rock-salt indium monoselenide, (001) slab, 11.6 Å film
functional: HSE06
remark: doubtful: it includes the strain energy of another functional's geometry
specific surface energy: 0.19 J m⁻²

TiMnRh2 (P4/mmm), (110) surface, 6.5 Å film
functional: PBEsol+SOC
specific surface energy: 2.10 J m⁻²

Na2Li2CaBi2 (#166), (11-20) slab, 7.4 Å film
functional: PBEsol
specific surface energy: 0.49 J m⁻²

UCuPO (#129), (100) slab, 7.4 Å film
functional: MACE-MPA-0 (machine-learned potential)
specific surface energy: 1.24 J m⁻²

cadmium hexafluorozirconate (CdZrF6) (#225), (001) slab, 16.9 Å film
functional: PBEsol
specific surface energy: 0.27 J m⁻²

PdAl (P213), (110) surface, 10.3 Å film
functional: HSE06
remark: doubtful: it includes the strain energy of another functional's geometry
specific surface energy: 1.86 J m⁻²

CaZnIn (#189), (10-10) slab, 18.8 Å film
functional: PBEsol
specific surface energy: 0.81 J m⁻²

Zr6PdIn (I4/mmm), (100) surface, 4.4 Å film
functional: PBEsol
specific surface energy: 1.56 J m⁻²

La3IrAu (Cmcm), (100) surface, 8.3 Å film
functional: PBEsol
specific surface energy: 1.01 J m⁻²

Nb5Se4 (#87), (001) slab, 6.8 Å film
functional: MS0
remark: doubtful: it includes the strain energy of another functional's geometry
specific surface energy: 1.30 J m⁻²

BaHfAu2Ga2 (#187), (11-20) slab, 4.4 Å film
functional: WC
remark: doubtful: it includes the strain energy of another functional's geometry
specific surface energy: 1.32 J m⁻²

NiCu (#141), (001) slab, 5.2 Å film
functional: r2SCAN+SOC
remark: doubtful: it includes the strain energy of another functional's geometry
specific surface energy: 2.11 J m⁻²

Ti3Cu2 (#139), (110) slab, 8.7 Å film
functional: PBEsol
specific surface energy: 1.89 J m⁻²

NaF3 (R-3m), (11-20) surface, 5.6 Å film
functional: r2SCAN
specific surface energy: 0.28 J m⁻²

Fe2Ni3Cu (#123), (110) slab, 3.5 Å film
functional: PBEsol+SOC
remark: doubtful: it includes the strain energy of another functional's geometry
specific surface energy: 2.55 J m⁻²

Zn2In2O5 (#160), (11-20) slab, 3.4 Å film
functional: PBEsol
specific surface energy: 0.79 J m⁻²